First-principles data

Q: What does r2SCAN+rVV10 give for a random substitutional alloy of Sn0.952Pt0.048Se2 (space group P-3m1, #164)?
A: The volume is 26.1 Å³/atom.

Task: estimate the r2SCAN+rVV10 with HSE06 band edges result for Li on the Mg site (LiMg) in ordered MgTe0.5Se0.5 (space group Cm, #8) (Wyckoff position 2a (0.75, 0, 0.21)) (remark: further charges may be stable).
Answer: unpaired electrons (charge 0) 1 and unpaired electrons (charge -1) 0.00

Q: What does r2SCAN+rVV10 give for the NaCl-type NdBi (110) surface (outermost layer a half layer of NdBi, subsurface NdBi)?
A: The surface energy is 0.98 J/m2.

Task: estimate the r2SCAN+rVV10 result for the ordered GeTe0.75S0.25 (010) surface (space group P2/c, #13) (outermost layer Te, subsurface Ge2S, from the bulk band edges).
Answer: electron affinity 4.24 eV

Q: What does hybrid DFT (HSE06) give for the Zn2HfO4 (100) surface (space group C2/m, #12) (outermost layer Zn, subsurface O, from the bulk band edges)?
A: The electron affinity is 2.58 eV.

Task: estimate the r2SCAN with HSE06 band edges result for Al on Ga's site in Ga3AlN4 (space group Pm) (site 1b at 0.0 0.5 0.5, in the growth that favours it most).
Answer: formation energy with Fermi level at valence band top (charge 0) -0.09 eV

Q: What does DFT (r2SCAN) give for the (10-10) surface of La3MnFeS7 (space group P63) (ending in S over S and La)?
A: The outer atoms move out from slab middle (S) is -0.17 Å.

Task: estimate the hybrid DFT (HSE06) result for the (100) surface of CuGeO3 (space group P21/c) (ending in half a plane of O over half a plane of Ge, half a plane of O and O, from the bulk band edges).
Answer: electron affinity 4.59 eV

Q: What does DFT (r2SCAN) give for a random substitutional alloy of (La0.104Lu0.896)2O3 (space group Ia-3, #206)?
A: The mean nearest neighbour distances (La–O) is 2.39 Å and the mean nearest neighbour distances (Lu–O) is 2.24 Å.

Task: estimate the hybrid DFT (HSE06) result for a complex of Ca on the Ga site and Be on the Ga site (CaGa–BeGa) in monoclinic Ga2O3 (remark: the host may rearrange around Be_Ga–Ca_Ga(+1)).
Answer: binding energy (positive if they attract) (Be_Ga(+1) + Ca_Ga(0) → Be_Ga–Ca_Ga(+1)) 1.20 eV

Task: estimate the DFT (r2SCAN) result for the MoPt2-type WPt2 (011) surface (outermost layer Pt, subsurface W).
Answer: tensile surface stress averaged over directions 4.3 N/m

Task: estimate the r2SCAN with HSE06 band edges result for Zn on the Mg site (ZnMg) in cubic Mg2Sn (growth conditions most conducive to defect formation).
Answer: formation energy with Fermi level at valence band top (charge 0) 0.47 eV

Task: estimate the DFT (r2SCAN) result for the HoAu3Al7 (0001) surface (space group R-3c, #167) (outermost layer Ho, subsurface 3 Al and, on the other side, outermost layer 3 Al, subsurface Au3Al).
Answer: mean surface energy 1.64 J/m² and mean tensile surface stress averaged over directions 1.3 N/m

Q: What does r2SCAN+rVV10 with HSE06 band edges give for a Sb monovacancy (VSb) in InGa2Sb3 (space group Cc, #9) (Wyckoff position 4a (0.37, 0.41, 0.11)) (remark: further charges may be stable)?
A: The unpaired electrons (charge -1) is 0.00, the unpaired electrons (charge -2) is 1 and the unpaired electrons (charge -3) is 0.00.

Q: What does r2SCAN+rVV10 with HSE06 band edges give for O on the As site (OAs) in Ba2MgAs2 (space group Cmc21, #36) (Wyckoff position 4a (0, 0.17, 0.71))?
A: The zero phonon line (hole capture at charge 0) is 1.27 eV, the relaxation energy (hole capture at charge 0) is 0.31 eV, the mean phonon energy (hole capture at charge 0) is 24 meV, the lower bound on the Huang Rhys factor (hole capture at charge 0) is 12.6, the classical barrier to nonradiative capture (hole capture at charge 0) is 0.74 eV and the emission peak if radiative (hole capture at charge 0) is 0.96 eV.

Q: What does DD-RSH-CAM give for Fe on the Sc site (FeSc) in Rb2TbScTe4 (space group P2/m, #10) (remark: 4f levels left out)?
A: The transition level above valence band (0/-1) is 0.35 eV and the transition level below conduction band (0/-1) is 1.76 eV.